Computed values

r2SCAN ΔSCF on r2SCAN+rVV10 geometries predicts that a surface Ir atom (bonded to 9 Ir, and to Cl and Al of the adsorbate; 0.1 Å above the adsorbate-free surface's top heavy atom) beside intact adsorbed AlMeCl2 on adsorbate-free Ir (111) facet (coverage = 0.98/nm2) (remark: its lab check passed, but had no case like this) has an Ir 4f7/2 core-level binding energy relative to EF (calibrated against one experimental peak) of 60.57 eV, a binding energy offset of the iridium 4f7/2 photoemission peak from the substrate's own peak of -0.24 eV, an initial-state contribution to the Ir 4f7/2 core-level shift relative to the substrate peak of -0.26 eV and a ΔBE_final(Ir 4f7/2) vs. substrate peak of 0.02 eV.